low-density non-crystalline InGaZnO4 (mass density 5.53 g/cm³), Zn atom (bonded to 4 O at 1.88 to 2.13 Å), defect-free, melt-quenched sample 2 by HSE06 on r2SCAN geometries (remark: such values missed their lab check; a learned potential made the glass) → C_Q (e²qQ/h) of ⁶⁷Zn 30.0 MHz
amorphous SiO2 with 4.1 Si-CH3 groups/nm², Ga atom (in a molecule with no bond to the surface; bonded to 3 C) of intact adsorbed GaEt3, surface coverage 0.69 nm⁻² by r2SCAN+rVV10 (remark: one small patch, and a learned potential made the glass) → shortest Ga-C bond distance 1.98 angstrom, maximum bond distance r_max(Ga–C) 2.00 angstrom, perpendicular height above the outermost heavy atom of the adsorbate-free substrate 0.9 angstrom
diamond cubic Si (Fd-3m), Sn on Si's site next to interstitial H, net spin 1 μB at charge 0 and 0 μB at charge -1 by DFT-r2SCAN (remark: one charge is never the lowest (negative U); such values missed their lab check) → full width at half maximum of the emission band at 0 K for electron capture at charge 0 0.10 eV, 0 K emission peak width (FWHM) for capture of a VBM hole by the -1 charge state 0.09 eV
BN(C(CH3)(NCH3))(CH3) on Ru(10-15) by rev-vdW-DF2 (remark: this method missed its lab check) → ΔE_f [BH3(g)/NH3(g)/CH4(g)/H2(g) reference] -0.03 eV
Mo (Im-3m), free-standing 1.82 nm thick (111) film, 20 atomic layers, 300 K, current along [1-21] by PBEsol + non-self-consistent spin-orbit coupling on rescaled r2SCAN geometries (remark: not checked against measurements) → ballistic conductance divided by width (G_b/W) 9.17 G₀/nm, ballistic conductance per unit cross-sectional area 0.393 ×10¹⁵ S/m², (G_bal/A)/(G_bal/A)_bulk 0.311, σ/σ_bulk in the constant relaxation time approximation with τ = τ_bulk 0.132
OH-terminated amorphous HfO2 (6.7 OH nm⁻²), HfCl4 adsorbed on a full inhibitor layer of ethanethiol (bound by EtSH + OH* → C2H5S* + H2O; 3.3 per nm²), less one molecule per cell,, 1.19 nm² supercell, gas pressure 10 Pa by transition-state theory on rev-vdW-DF2//r2SCAN+rVV10 (remark: not checked against measurements; one patch of a glass that a learned potential made; with estimated vibrations) → log10 of the equilibrium site occupancy (fraction of sites) by the intact molecule at 250 °C, neglecting reactions 0.0